Simulation summary

Task: estimate the DD-PBE0 on HSE06 geometries result for B on Si's site next to interstitial H in α-quartz SiO2 (P3221) (charge -1, spin 1/2, about C1 symmetry, nucleus: O with 1 B at 1.47 Å and 1 Si at 1.58 Å, 2.21 Å from the atom with the most spin) (remark: this charge is never the stable one).
Answer: isotropic ¹⁷O HFCC -21.7 MHz, anisotropic part b of the ¹⁷O hyperfine interaction (A∥ = a$_{iso}$ + 2b) -6.94 MHz, ¹⁷O quadrupolar coupling constant C$_Q$ -6.28 MHz and site spin magnetisation (Voronoi-cell integration) 0.035 electrons